Simulation summary

Q: What does PBE+D3(BJ) give for ZrSnS₂Se₂ (Pm) (+1.2% equibiaxial strain in (100))?
A: The a-axis lattice constant is 5.866 Å, the b is 3.722 Å, the lattice constant c is 6.652 Å, the ρ is 4.940 g/cm^3, the nearest-neighbor distance averaged over all atoms is 2.590 Å and the distance from selenium to the closest atom in its first coordination shell is 2.673 Å.

Task: estimate the HSE06@PBE result for monoclinic Ga₂O₃ (+3% strain applied along the [100] axis).
Answer: calculated band gap E_g 3.9 eV
As measured, unstrained Ga2O3 (C2/m) has a band gap of 4.9 eV (bulk).

Q: What does WC give for CdPbS2 (P4/mmm)?
A: The mean density of states in a window of roughly ±0.4 eV centred on E_F is 0.301 states/eV per atom.

Task: estimate the GW (G₀W₀@PBEsol) result for ordered Sc₀.₅Ga₀.₅N (P-3m1).
Answer: calculated lowest direct band-gap energy E_dir 1.950 eV

Task: estimate the PBE result for GeSb2Se2Te2 (R-3m).
Answer: minimum optical phonon frequency ω_min at the Γ point (imaginary modes negative) -86.52 cm-1

Task: estimate the PBE result for PbGeZr₂O₆ (P4/mmm) (remark: doubtful).
Answer: electron effective mass m* 0.28 m0

Q: What does PBE+D3(BJ) give for Ga4TeSeS2 (P3m1)?
A: The calculated lowest direct band-gap energy E_dir is 0.426 eV.

Task: estimate the rVV10 result for SnO (Cmce).
Answer: enthalpy of formation -1.3 eV/atom
When SnO (tetragonal, P4/nmm) is measured, the formation enthalpy is -286 kJ/mol.

Q: What does GW (G₀W₀@PBEsol) give for ordered GaSe₀.₅S₀.₅ (P-6m2)?
A: The calculated band gap E_g is 1.9 eV.

Task: estimate the PET-OMat-S (machine-learned potential) result for NaSbTe₂ (P4/mmm).
Answer: arithmetic mean of the Voigt and Reuss shear moduli 11.07 GPa, VRH-averaged elastic modulus E 30.42 GPa, energy difference ΔE with respect to the P3m1 phase -14.08 meV/atom and Poisson's ratio (Hill) 0.374

Task: estimate the PBEsol result for Cd2SeTe (P3m1) (-3% uniaxial strain along [1-100], other dimensions held).
Answer: nearest-neighbor distance averaged over all atoms 2.648 Å, distance from tellurium to the closest atom in its first coordination shell 2.739 Å and longest Te–neighbour distance in the first coordination sphere 2.780 Å

Q: What does PBE give for rock salt MgTe?
A: The ρ is 4.736 g/cm^3, the nearest-neighbor distance averaged over all atoms is 2.986 Å, the a-axis lattice constant is 5.973 Å and the shortest Mg nearest-neighbor distance is 2.986 Å.
When MgTe (wurtzite, P63mc) is measured, the density is 3.85 g/cm³.